Compound	Symmetry	Functional	Result
Ba2InBiP	P21/m	r2SCAN+rVV10	imaginary part of the interband dielectric function at 0.5 eV 2.8; imaginary part of the interband dielectric function at 0.75 eV 4.7; imaginary part of the interband dielectric function at 1 eV 5.4; imaginary part of the interband dielectric function at 1.25 eV 4.0; imaginary part of the interband dielectric function at 1.5 eV 9.0; imaginary part of the interband dielectric function at 2 eV 7.8
Ru3Ba4O10	Cmce, #64	DFT (r2SCAN)	C44 51.4 GPa; C55 45.7 GPa; C66 44.3 GPa
Sn3ZrNa2Se6	C2/m, #12	r2SCAN+rVV10	absolute value of the nuclear quadrupole coupling constant of zirconium 21.8 MHz; frequency of the uppermost Zr NQR line 6.52 MHz
Sr2NpHfS6	P21/c	DFT (r2SCAN)	average Bader volume of Sr 19.1 Å³; average Bader volume of Np 18.9 Å³; average Bader volume of Hf 12.3 Å³; average Bader volume of S 29.9 Å³
CoReB	Pnma, #62	DFT (r2SCAN)	C44 218 GPa; C55 195 GPa; C66 236 GPa
LaGeSbO6	P312, #149	hybrid DFT (HSE06)	calculated VBM–CBM gap 5.52 eV
RuMgF6	R-3, #148	DFT (r2SCAN)	E_form -2.68 eV atom⁻¹
CoCuLi2F6	P2_1/c, #14	r2SCAN+U	V/N 10.2 A^3/atom